Calculations on tetragonal AuZrP₂ (gold zirconium phosphide) [P4/nmm, No. 129] with HSE06 (remark: doubtful: it includes the strain energy of another functional's geometry) yield an E_form of -0.63 eV per atom. With mBEEF, we obtain for Ca2N2Br [C2/c] (remark: doubtful: it includes the strain energy of another functional's geometry) an E_form of -1.20 eV per atom. With rMS-RPBEl, we obtain for rhombohedral In₄AlAsSb₄ [R3m, No. 160] (remark: doubtful: it includes the strain energy of another functional's geometry) an E_form of -0.12 eV per atom. With HSE06, we obtain for Pt3AuSi6 [R-3m] (remark: doubtful: it includes the strain energy of another functional's geometry) an E_form of -0.44 eV per atom. With r²SCAN, we obtain for monoclinic Sr₃CaMg₄O₈ (strontium calcium magnesium oxide) [Pm, No. 6] an E_form of -2.95 eV per atom. Calculations on trigonal HfTi₂SiC₄ [P3m1, No. 156] with LDA (remark: doubtful: it includes the strain energy of another functional's geometry) yield an E_form of -0.12 eV per atom. Calculations on Ni2PdCuIn2 [P-6m2] with r²SCAN yield an E_form of -0.07 eV per atom. With PET-OMat-S (machine-learned potential), we obtain for monoclinic Sn₃Ge₅Se₂Te₆ [Cm, No. 8] an E_form of -0.20 eV per atom. Calculations on MnIr2Ga [Fm-3m] with r²SCAN yield an E_form of -0.52 eV per atom. Calculations on tetragonal Pb₃CdS₄ (lead cadmium sulfide) [P4/mmm, No. 123] with optB88-vdW (remark: doubtful: it includes the strain energy of another functional's geometry) yield an E_form of -0.69 eV per atom. Calculations on hexagonal MoMnGe (molybdenum manganese germanide) [P-62m, No. 189] with mBEEF (remark: doubtful: it includes the strain energy of another functional's geometry) yield an E_form of -0.04 eV per atom. With r²SCAN, we obtain for orthorhombic Mn₂CoPt₂Ni₃ intermetallic [Amm2, No. 38] an E_form of -0.30 eV per atom.